Calculated properties

Task: estimate the r²SCAN+rVV10 result for Ca2LaSe3 (Immm).
Answer: lanthanum 5d occupation number per atom 2.2, lanthanum 4f occupation number per atom 0.2, lanthanum 4f band centre (filled states only, Fermi level at zero) -3.32 eV, selenium 4p occupation number per atom 5.0 and selenium 4p band centre (filled states only, Fermi level at zero) -4.35 eV

Task: estimate the r²SCAN result for La2MnRu2 (Immm).
Answer: ruthenium 4d occupation number per atom 7.5 and ruthenium 4d band centre (filled states only, Fermi level at zero) -1.77 eV

Q: What does r²SCAN give for BaAg4In (F-43m)?
A: The indium 5p occupation number per atom is 2.8 and the indium 5p band centre (filled states only, Fermi level at zero) is -1.80 eV.

Task: estimate the r²SCAN result for Pd8GaSn2 (Immm).
Answer: palladium 4d occupation number per atom 9.4, palladium 4d band centre (filled states only, Fermi level at zero) -2.85 eV, gallium 4s occupation number per atom 1.2, gallium 4s band centre (filled states only, Fermi level at zero) -6.84 eV, gallium 4p occupation number per atom 2.0 and gallium 4p band centre (filled states only, Fermi level at zero) -3.79 eV

Q: What does r²SCAN give for Pd8AuSi2 (P1)?
A: The palladium 4d occupation number per atom is 9.3, the palladium 4d band centre (filled states only, Fermi level at zero) is -2.95 eV, the gold 5d occupation number per atom is 9.7, the gold 5d band centre (filled states only, Fermi level at zero) is -4.02 eV, the silicon 3p occupation number per atom is 2.6 and the silicon 3p band centre (filled states only, Fermi level at zero) is -4.54 eV.

Task: estimate the r²SCAN result for YScIrPd (F-43m).
Answer: yttrium 4d occupation number per atom 2.2, yttrium 4d band centre (filled states only, Fermi level at zero) -2.97 eV, scandium 3d occupation number per atom 1.7, scandium 3d band centre (filled states only, Fermi level at zero) -2.59 eV, iridium 5d occupation number per atom 8.1 and iridium 5d band centre (filled states only, Fermi level at zero) -2.75 eV

Q: What does r²SCAN give for CaPt5As (R-3)?
A: The platinum 5d occupation number per atom is 9.0, the platinum 5d band centre (filled states only, Fermi level at zero) is -3.26 eV, the arsenic 4s occupation number per atom is 1.7, the arsenic 4s band centre (filled states only, Fermi level at zero) is -12.07 eV, the arsenic 4p occupation number per atom is 3.4 and the arsenic 4p band centre (filled states only, Fermi level at zero) is -5.10 eV.

Q: What does r²SCAN give for MgGaSn2 (P4/mmm)?
A: The gallium 4s occupation number per atom is 1.5, the gallium 4s band centre (filled states only, Fermi level at zero) is -4.80 eV, the gallium 4p occupation number per atom is 1.6, the gallium 4p band centre (filled states only, Fermi level at zero) is -4.58 eV, the tin 5s occupation number per atom is 1.6 and the tin 5s band centre (filled states only, Fermi level at zero) is -6.79 eV.

Task: estimate the r²SCAN result for LaAu4GaAl8 (I4/mmm).
Answer: gallium 4s occupation number per atom 1.1, gallium 4s band centre (filled states only, Fermi level at zero) -6.75 eV, gallium 4p occupation number per atom 2.4, gallium 4p band centre (filled states only, Fermi level at zero) -2.76 eV, aluminum 3p occupation number per atom 2.2 and aluminum 3p band centre (filled states only, Fermi level at zero) -3.76 eV

Q: What does r²SCAN give for Rb2Cu3AcF12 (R-3m)?
A: The actinium 5f occupation number per atom is 0.4, the actinium 5f band centre (filled states only, Fermi level at zero) is -4.32 eV, the fluorine 2p occupation number per atom is 5.6 and the fluorine 2p band centre (filled states only, Fermi level at zero) is -4.01 eV.

Q: What does r²SCAN give for LaRh12B6 (R-3m)?
A: The boron 2p occupation number per atom is 2.4 and the boron 2p band centre (filled states only, Fermi level at zero) is -4.46 eV.

Task: estimate the r²SCAN result for CaZr3Rh4 (R-3m).
Answer: zirconium 4d occupation number per atom 2.9, zirconium 4d band centre (filled states only, Fermi level at zero) -2.98 eV, rhodium 4d occupation number per atom 8.4 and rhodium 4d band centre (filled states only, Fermi level at zero) -2.96 eV

Task: estimate the r²SCAN result for YMn2Al2C (P4/mmm).
Answer: carbon 2p occupation number per atom 3.3 and carbon 2p band centre (filled states only, Fermi level at zero) -4.01 eV

Task: estimate the r²SCAN result for LaNi3PdB (P6/mmm).
Answer: lanthanum 5d occupation number per atom 2.3, lanthanum 5d band centre (filled states only, Fermi level at zero) -3.18 eV, lanthanum 4f occupation number per atom 0.3, lanthanum 4f band centre (filled states only, Fermi level at zero) -2.37 eV, nickel 3d occupation number per atom 8.8 and nickel 3d band centre (filled states only, Fermi level at zero) -2.20 eV

Task: estimate the r²SCAN result for BiTiNbO6 (P-31c).
Answer: niobium 4d occupation number per atom 2.5, VBM-referenced center of mass of the occupied Nb 4d partial DOS -4.84 eV, oxygen 2p occupation number per atom 4.9 and VBM-referenced center of mass of the occupied O 2p partial DOS -3.46 eV

Q: What does r²SCAN+rVV10 give for Rb2Ag2NpTe4 (C2/m)?
A: The rubidium 4p occupation number per atom is 6.0, the VBM-referenced center of mass of the occupied Rb 4p partial DOS is -11.48 eV, the silver 4d occupation number per atom is 9.9, the VBM-referenced center of mass of the occupied Ag 4d partial DOS is -4.07 eV, the neptunium 6d occupation number per atom is 2.3 and the neptunium 5f occupation number per atom is 4.0.

Task: estimate the r²SCAN result for AgCrHfS4 (Imma).
Answer: silver 4d occupation number per atom 9.8, VBM-referenced center of mass of the occupied Ag 4d partial DOS -3.34 eV, chromium 3d occupation number per atom 4.7, VBM-referenced center of mass of the occupied Cr 3d partial DOS -2.31 eV, hafnium 5d occupation number per atom 2.5 and sulfur 3p occupation number per atom 4.7

Task: estimate the r²SCAN result for CaLa5In4 (P4/mmm).
Answer: indium 5p occupation number per atom 2.0 and indium 5p band centre (filled states only, Fermi level at zero) -1.44 eV

Task: estimate the r²SCAN result for Sc2VRu3 (Cmmm).
Answer: scandium 3d occupation number per atom 1.9, scandium 3d band centre (filled states only, Fermi level at zero) -2.12 eV, vanadium 3d occupation number per atom 3.7, vanadium 3d band centre (filled states only, Fermi level at zero) -2.40 eV, ruthenium 4d occupation number per atom 7.4 and ruthenium 4d band centre (filled states only, Fermi level at zero) -2.32 eV

Task: estimate the r²SCAN+U result for CuCoPdO4 (Imma).
Answer: oxygen 2p occupation number per atom 4.9 and VBM-referenced center of mass of the occupied O 2p partial DOS -4.54 eV

Q: What does r²SCAN give for Sc4Au5In (P4/mmm)?
A: The indium 5p occupation number per atom is 2.4 and the indium 5p band centre (filled states only, Fermi level at zero) is -3.57 eV.

Task: estimate the r²SCAN+rVV10 result for C17H13IN2O2Pd (P-1).
Answer: carbon 2p occupation number per atom 2.7, VBM-referenced center of mass of the occupied C 2p partial DOS -5.30 eV, oxygen 2p occupation number per atom 4.6, VBM-referenced center of mass of the occupied O 2p partial DOS -4.81 eV, iodine 5p occupation number per atom 5.5 and VBM-referenced center of mass of the occupied I 5p partial DOS -1.06 eV

Task: estimate the r²SCAN result for Sc3AgGa3 (C2/m).
Answer: scandium 3d occupation number per atom 1.7, scandium 3d band centre (filled states only, Fermi level at zero) -1.48 eV, silver 4d occupation number per atom 9.7, silver 4d band centre (filled states only, Fermi level at zero) -5.54 eV, gallium 4s occupation number per atom 1.2 and gallium 4s band centre (filled states only, Fermi level at zero) -6.51 eV

Task: estimate the r²SCAN result for MnNi5 (Cmmm).
Answer: manganese 3d occupation number per atom 5.7, manganese 3d band centre (filled states only, Fermi level at zero) -2.61 eV, nickel 3d occupation number per atom 8.8 and nickel 3d band centre (filled states only, Fermi level at zero) -2.22 eV

Q: What does r²SCAN give for Ba5Sr7 (C2/m)?
A: The barium 5p occupation number per atom is 6.0 and the barium 5p band centre (filled states only, Fermi level at zero) is -14.63 eV.

Task: estimate the r²SCAN result for Y5ScIn3 (P-62m).
Answer: indium 5p occupation number per atom 2.6 and indium 5p band centre (filled states only, Fermi level at zero) -1.65 eV

Q: What does r²SCAN give for Y3Au4Zn7 (C2/m)?
A: The yttrium 4d occupation number per atom is 2.5, the yttrium 4d band centre (filled states only, Fermi level at zero) is -2.56 eV, the gold 5d occupation number per atom is 9.7, the gold 5d band centre (filled states only, Fermi level at zero) is -5.16 eV, the zinc 3d occupation number per atom is 10 and the zinc 3d band centre (filled states only, Fermi level at zero) is -7.55 eV.

Task: estimate the r²SCAN result for Nb2Pd9Bi (P4/mmm).
Answer: bismuth 6p occupation number per atom 3.3 and bismuth 6p band centre (filled states only, Fermi level at zero) -3.81 eV

Task: estimate the r²SCAN result for LaPtAuIn2 (P4/nmm).
Answer: lanthanum 5d occupation number per atom 2.0, lanthanum 5d band centre (filled states only, Fermi level at zero) -2.22 eV, lanthanum 4f occupation number per atom 0.2, lanthanum 4f band centre (filled states only, Fermi level at zero) -1.58 eV, platinum 5d occupation number per atom 9.0 and platinum 5d band centre (filled states only, Fermi level at zero) -3.19 eV

Q: What does r²SCAN give for Y12MgFe6 (Im-3)?
A: The yttrium 4d occupation number per atom is 2.1, the yttrium 4d band centre (filled states only, Fermi level at zero) is -1.33 eV, the iron 3d occupation number per atom is 6.8 and the iron 3d band centre (filled states only, Fermi level at zero) is -2.20 eV.

Task: estimate the r²SCAN+rVV10 result for YAlSe3 (Pm).
Answer: yttrium 4d occupation number per atom 1.8, aluminum 3p occupation number per atom 1.7, selenium 4p occupation number per atom 4.6 and VBM-referenced center of mass of the occupied Se 4p partial DOS -1.98 eV

Q: What does r²SCAN give for Sc3IrIn2 (Cmmm)?
A: The indium 5p occupation number per atom is 2.5 and the indium 5p band centre (filled states only, Fermi level at zero) is -2.81 eV.